Computed values

Within PBEsol, Ba2HfZrO6 [Fm-3m] (at 3 GPa) (remark: doubtful) is found to have a reciprocal of the direction-averaged inverse hole effective mass of 1.167 m_e. Within PBE+U, CuNiF₃ [No. 167] is found to have an enthalpy of formation of -1.8 eV atom⁻¹. Within MACE-MPA-0 (machine-learned potential), La₂YAlO₆ [No. 123] (remark: without LO-TO splitting) is found to have a highest optical phonon frequency at Γ of 795 cm⁻¹. Within PET-OMat-S (machine-learned potential), CoPdSi₂ [No. 4] is found to have a GH of 52.82 GPa and a Young's modulus E in the Hill approximation of 144.5 GPa. Within SevenNet-l3i5 (machine-learned potential), Al₃P₂As [No. 156] is found to have an enthalpy of formation of -0.6 eV atom⁻¹. Within PBE, MgZn2O3 [P3m1] (at 12 GPa) is found to have a reciprocal of the direction-averaged inverse hole effective mass of 0.678 m_e. Within LDA, Sn₅Ge₁₁ [No. 156] is found to have an enthalpy of formation of 0.1 eV atom⁻¹. NaMnH3 [Pm-3m] was studied in MS2 (remark: not the ground state), where its magnetic moment per atom equals 0.0 μ_B/atom. Within r2SCAN, GeSi11 [Cm] (-0.8% biaxial strain in the (001) plane) is found to have a ΔE vs. the undeformed cell of 1.626 meV per atom and an average in-plane stress (σxx + σyy)/2 (tensile > 0) of -1.621 GPa. hcp Pt was studied in PBEsol (remark: without LO-TO splitting), where its highest optical phonon frequency at Γ equals 185 cm⁻¹. Au₃Pd₂Cu₂Al₂ [No. 156] was studied in EAM (force field) (remark: without LO-TO splitting), where its highest optical phonon frequency at Γ equals 237 cm⁻¹. Ge₂As₂STe₄ [No. 160] (-1% biaxial strain in the (0001) plane) was studied in LDA, where its ΔE vs. the undeformed cell equals 1.767 meV per atom and its average in-plane stress (σxx + σyy)/2 (tensile > 0) equals -1.137 GPa.